First-principles data

## 2H-WSe2 (P63/mmc), Ce on W's site
r2SCAN+rVV10 with HSE06 band edges results
remark: less sure for a partly filled d or f shell; not checked against measurements
transition level above valence band (0/-1): 0.28 eV
transition level below conduction band (0/-1): 1.22 eV
transition level above valence band (-1/-2): 0.77 eV
transition level below conduction band (-1/-2): 0.73 eV

## monoclinic hafnia (P21/c), N-on-O substitution neighboring a missing O atom (N_O–V_O), lowest-energy configuration for each charge state
DD-r2SCAN results
remark: not checked against measurements
transition level above valence band (+1/0): 4.47 eV
pressure coefficient of the transition level's height above the valence band (+1/0): -1 meV/GPa
pressure coefficient of the transition level's depth below the conduction band (+1/0): 9 meV/GPa

## ZrO2 (P42/nmc), F on O's site
DD-RSH-CAM results
remark: this method missed its lab check
transition level above valence band (+1/-1): 6.05 eV
transition level below conduction band (+1/-1): 0.62 eV

## sinoite (disilicon dinitride oxide), interstitial Ta atom (Ta_i)
r2SCAN with HSE06 band edges results
remark: a lower state may be missing; spin-orbit coupling matters here, and is left out; less sure for a partly filled d or f shell; the host's gap may be too narrow
transition level above valence band (0/-1): 4.50 eV
transition level below conduction band (0/-1): 2.11 eV
transition level above valence band (-1/-2): 5.57 eV
transition level below conduction band (-1/-2): 1.04 eV

## 4H-silicon carbide, B-on-C substitution (B_C), at the k site of C, total magnetic moment 2 μ_B for q = +1 and 1 μ_B for q = 0
r2SCAN results
remark: one charge would lose its carrier to a band; this method missed its lab check
transition level above valence band (+1/0): -0.09 eV
transition level below conduction band (+1/0): 2.70 eV

## bixbyite indium(III) oxide (Ia-3), Zn-on-In substitution (Zn_In), Wyckoff position 24d, coordinated by 6 O at an average distance of 2.19 Å
HSE06 results
remark: the host's gap may be too narrow; not checked against measurements
transition level above valence band (+2/+1): 0.76 eV
transition level below conduction band (+2/+1): 1.85 eV
transition level above valence band (+1/-1): 1.16 eV
transition level below conduction band (+1/-1): 1.45 eV

## hexagonal cadmium selenide, interstitial N atom (N_i)
r2SCAN+rVV10 with HSE06 band edges results
remark: a lower state may be missing; spin-orbit coupling matters here, and is left out; a charge may not be stable
transition level above valence band (0/-1): 1.47 eV
transition level below conduction band (0/-1): 0.11 eV

## adatom of Se on the Se face on free-standing monolayer WSSe (Janus 2H)
HSE06 results
remark: such values missed their lab check
transition level above valence band (0/-1): 2.31 eV
transition level below conduction band (0/-1): -0.07 eV
transition level relative to the vacuum level (0/-1): -3.51 eV

## diamond cubic Si (Fd-3m), interstitial As, net spin 0 μB at charge +1 and 1 μB at charge 0
r2SCAN results
remark: this method missed its lab check
transition level above valence band (+1/0): 0.13 eV
transition level below conduction band (+1/0): 0.65 eV

## β-silicon nitride, Pt-on-Si substitution (Pt_Si)
G₀W₀@r2SCAN + r2SCAN relaxation energies results
remark: spin-orbit coupling matters here, and is left out; less sure for a partly filled d or f shell; an unsure finite-size correction; the host's gap may be too narrow; not converged with the cell's size; not checked against measurements
transition level above valence band (-3/-4): 4.64 eV

## alpha-GeTe (R3m), interstitial Mg
HSE06 results
remark: a lower state may be missing; spin-orbit coupling matters here, and is left out; this method missed its lab check
transition level above valence band (+2/0): 0.65 eV
transition level below conduction band (+2/0): 0.08 eV

## Sn_Mo+V_S defect complex in free-standing 2H-MoS2 single layer
r2SCAN+rVV10+SOC results
remark: such values missed their lab check
transition level above valence band (+1/0): 0.05 eV
transition level below conduction band (+1/0): 1.68 eV
transition level relative to the vacuum level (+1/0): -6.07 eV
transition level above valence band (0/-1): 0.94 eV
transition level below conduction band (0/-1): 0.79 eV
transition level relative to the vacuum level (0/-1): -5.19 eV

## alpha-quartz SiO2 (P3221), Br on O's site
r2SCAN with HSE06 band edges results
remark: a charge may not be stable; the host's gap may be too narrow; the carriers probably lie mostly on the host's atoms; this method missed its lab check
transition level above valence band (+1/0): 5.41 eV
transition level below conduction band (+1/0): 2.38 eV
transition level above valence band (0/-1): 5.48 eV
transition level below conduction band (0/-1): 2.31 eV

## intralayer interstitial Co in free-standing monolayer WS2 (2H phase)
r2SCAN+rVV10+SOC results
remark: the same atoms are lower as another defect; such values missed their lab check
transition level above valence band (+2/+1): -0.59 eV
transition level below conduction band (+2/+1): 2.30 eV
transition level relative to the vacuum level (+2/+1): -6.32 eV
transition level above valence band (+1/0): 0.04 eV
transition level below conduction band (+1/0): 1.67 eV
transition level relative to the vacuum level (+1/0): -5.68 eV

## zinc-blende GeSi (F-43m), Ir on Si's site
G₀W₀@r2SCAN + r2SCAN relaxation energies results
remark: spin-orbit coupling matters here, and is left out; less sure for a partly filled d or f shell; not converged with the cell's size; not checked against measurements
transition level above valence band (+1/0): 0.50 eV
transition level above valence band (0/-1): 0.98 eV

## cubic C (carbon) (Fd-3m), substitutional F dopant (F_C), lowest-energy configuration for each charge state
HSE06 results
transition level above valence band (+1/0): 1.25 eV
pressure coefficient of the transition level's height above the valence band (+1/0): 5 meV/GPa
pressure coefficient of the transition level's depth below the conduction band (+1/0): 1 meV/GPa

## P-for-Se substitution in a suspended 2H Janus MoSSe monolayer
r2SCAN+rVV10+SOC results
remark: such values missed their lab check
transition level above valence band (+1/0): -0.34 eV
transition level below conduction band (+1/0): 1.94 eV
transition level relative to the vacuum level (+1/0): -6.15 eV
transition level above valence band (0/-1): 0.47 eV
transition level below conduction band (0/-1): 1.13 eV
transition level relative to the vacuum level (0/-1): -5.35 eV

## tantalum atom replacing molybdenum in a free-standing 2H-MoSe2 monolayer
r2SCAN+rVV10+SOC results
remark: such values missed their lab check
transition level above valence band (0/-1): 0.40 eV
transition level below conduction band (0/-1): 1.06 eV
transition level relative to the vacuum level (0/-1): -5.08 eV

## cubic ZnTe (zinc telluride) (F-43m), In-on-Zn substitution (In_Zn)
DD-RSH-CAM results
remark: spin-orbit coupling matters here, and is left out; this method missed its lab check
transition level above valence band (+1/-1): 2.15 eV
transition level below conduction band (+1/-1): 0.66 eV

## α-aluminum oxide (R-3c), Si-on-Al substitution neighboring an O self-interstitial (Si_Al–O_i), lowest-energy configuration for each charge state
DD-r2SCAN results
remark: not checked against measurements
transition level above valence band (+1/-1): 4.98 eV
pressure coefficient of the transition level's height above the valence band (+1/-1): 0 meV/GPa
pressure coefficient of the transition level's depth below the conduction band (+1/-1): 51 meV/GPa

## Ni adatom defect in free-standing monolayer GaS
rev-vdW-DF2 results
remark: such values missed their lab check
transition level above valence band (+2/+1): -0.96 eV
transition level below conduction band (+2/+1): 3.39 eV
transition level relative to the vacuum level (+2/+1): -7.41 eV
transition level above valence band (+1/0): -0.09 eV
transition level below conduction band (+1/0): 2.52 eV
transition level relative to the vacuum level (+1/0): -6.54 eV

## an adatom of Se on free-standing monolayer 1T-PtSe2
HSE06 results
remark: depends on the cell's size; such values missed their lab check
transition level above valence band (+1/0): -0.21 eV
transition level below conduction band (+1/0): 2.19 eV
transition level relative to the vacuum level (+1/0): -6.35 eV
transition level above valence band (0/-1): 2.17 eV
transition level below conduction band (0/-1): -0.20 eV
transition level relative to the vacuum level (0/-1): -3.96 eV

## wurtzite aluminum nitride, P-on-Al substitution (P_Al), lowest-energy configuration for each charge state
DD-r2SCAN results
remark: not checked against measurements
transition level above valence band (0/-2): 5.28 eV
pressure coefficient of the transition level's height above the valence band (0/-2): 25 meV/GPa
pressure coefficient of the transition level's depth below the conduction band (0/-2): 19 meV/GPa

## excess La atom in non-crystalline Si3N4, mean of per-cell minimum-energy sites
PBEsol on r2SCAN geometries results
remark: not checked against measurements; a learned potential made the glass; the guest binds to a flaw of the glass in some cells; a charge between them is left out, as it didn't stay on the guest
transition level above valence band (+3/+1): 0.78 eV